formula & case & method & remark & result \\
\hline
wurtzite AlN with Ca on 8.33% of the cation sites and Ti on 8.33% of the cation sites & (0001) film at +2% biaxial strain, one quasi-random Al40Ca4Ti4N48 cell, uniform polarization reversal through the layered hexagonal structure & r2SCAN+rVV10 & - & transition-state cell volume normalised by the number of cation sites 19.93 Å^3; transition-state c/a ratio 1.349; calculated band gap E_g (at the transition state) 1.30 eV \\
Be-Ti codoped zincblende GaN with 8.33% and 8.33% of the cations replaced, respectively & unstressed, disorder represented by a single Ga40Be4Ti4N48 quasirandom cell & r2SCAN+rVV10 & - & cell volume divided by the number of cation sites 22.15 Å^3 \\
GaN (wurtzite), Mg content 16.7% and Zr content 16.7% of cation sites & (0001) film, in-plane biaxial strain 0%, a single quasi-random Ga32Mg8Zr8N48 configuration, best (lowest) unconstrained path found for reversing P in 48 f.u. & r2SCAN+rVV10 & - & transition-state cell volume normalised by the number of cation sites 24.70 Å^3; transition-state c/a ratio 1.607; calculated band gap E_g (at the transition state) 1.91 eV \\
zinc blende AlN with P on 2.08% of the anion sites & stress-free, Al48PN47 cell & r2SCAN+rVV10 & - & cell volume divided by the number of cation sites 21.12 Å^3 \\
(Ca, Ta)-codoped t-ZrO2 (P42/nmc) with dopants on 6.25% and 12.5% of cation sites, respectively & unstressed, disorder represented by a single Zr26Ta4Ca2O64 quasirandom cell & r2SCAN+rVV10 & - & cell volume divided by the number of cation sites 33.65 Å^3 \\
Sr-Ge codoped zincblende AlN with 16.7% and 16.7% of the cations replaced, respectively & unstressed, disorder represented by a single Al32Sr8Ge8N48 quasirandom cell & r2SCAN+rVV10 & - & cell volume divided by the number of cation sites 23.74 Å^3 \\
Ca-doped layered hexagonal ZnS (4.17% of cation sites, layers held flat) & unstressed, disorder represented by a single Zn46Ca2S48 quasirandom cell & r2SCAN+rVV10 & - & cell volume divided by the number of cation sites 39.64 Å^3; axial ratio c/a 1.469 \\
Eu-doped polar orthorhombic Hf0.5Zr0.5O2 (Pca2₁) with Eu on 6.25% of cation sites and charge-compensating vacancies on 1.56% of O sites & zero stress, single Hf15Zr15Eu2O63 SQS, lowest-energy unconstrained switching path found, 32 f.u. reversed & r2SCAN+rVV10 & 4f levels left out & transition-state cell volume normalised by the number of cation sites 34.00 Å^3; calculated band gap E_g (at the transition state) 4.16 eV \\
polar o-ZrO2 co-doped with cation-site V (6.25%) and anion-site N (3.12%) & σ = 0, one Zr30V2O62N2 SQS supercell, coherent polarization reversal with polar/spacer layer exchange & r2SCAN+rVV10 & - & transition-state cell volume normalised by the number of cation sites 33.95 Å^3; calculated band gap E_g (at the transition state) 2.74 eV \\
polar orthorhombic Hf0.5Zr0.5O2 (space group Pca2₁) & (101) film, in-plane biaxial strain 0%, a single quasi-random Hf16Zr16O64 configuration, best (lowest) unconstrained path found for reversing P in 32 f.u. & r2SCAN+rVV10 & - & transition-state cell volume normalised by the number of cation sites 33.33 Å^3; calculated band gap E_g (at the transition state) 4.62 eV \\
polar orthorhombic (Pca21) HfO2 with Sc on 6.25% of the cation sites and compensating vacancies on 1.56% of the O sites & clamped to the polar phase's (111) plane at 0% biaxial strain, in its own lowest orientation, one quasi-random Hf30Sc2O63 cell & r2SCAN+rVV10 & - & cell volume divided by the number of cation sites 33.16 Å^3; average in-plane stress (positive = tensile, negative = compressive) 0.2 GPa \\
Be-doped wurtzite ZnO with Be on 25% of cation sites & (0001) film, in-plane biaxial strain -3%, a single quasi-random Zn36Be12O48 configuration, best (lowest) unconstrained path found for reversing P in 48 f.u. & r2SCAN+rVV10 & - & transition-state cell volume normalised by the number of cation sites 20.77 Å^3; transition-state c/a ratio 1.784; calculated band gap E_g (at the transition state) 2.00 eV \\
layered hexagonal Zn0.67Mg0.33O, held flat, with Si substituted on 4.17% of cation sites and 4.17% of cation sites left vacant for charge compensation & unstressed, disorder represented by a single Zn28Mg16Si2O48 quasirandom cell & r2SCAN+rVV10 & - & cell volume divided by the number of cation sites 21.86 Å^3; axial ratio c/a 1.261 \\
AlN, layered hexagonal, buckling suppressed by constraint, cation-site dopants Be (16.7%) and Ti (16.7%) & unstressed, disorder represented by a single Al32Be8Ti8N48 quasirandom cell & r2SCAN+rVV10 & - & cell volume divided by the number of cation sites 19.36 Å^3; axial ratio c/a 1.290 \\
AlN (wurtzite, overall cation-site occupancy: Mg 12.5%, Hf 12.5%, dopants only in every other basal plane) & homogeneous ferroelectric switching via the layered hexagonal (h-BN-like) state, Al36Mg6Hf6N48 supercell, zero external stress & r2SCAN+rVV10 & - & transition-state cell volume normalised by the number of cation sites 21.26 Å^3; transition-state c/a ratio 1.293; calculated band gap E_g (at the transition state) 2.07 eV \\
polar orthorhombic (Pca21) HfO2 with Ba on 6.25% of the cation sites and compensating vacancies on 3.12% of the O sites & (111) film at -2% biaxial strain, one quasi-random Hf30Ba2O62 cell, uniform polarization reversal with oxygen crossing the cation planes, through Pbcm & r2SCAN+rVV10 & - & transition-state cell volume normalised by the number of cation sites 32.79 Å^3; calculated band gap E_g (at the transition state) 4.08 eV \\
polar orthorhombic (Pca21) HfO2 with Lu on 6.25% of the cation sites and compensating vacancies on 1.56% of the O sites & clamped to the polar phase's (111) plane at -2% biaxial strain, in its own lowest orientation, one quasi-random Hf30Lu2O63 cell & r2SCAN+rVV10 & - & cell volume divided by the number of cation sites 32.65 Å^3; average in-plane stress (positive = tensile, negative = compressive) -8.2 GPa \\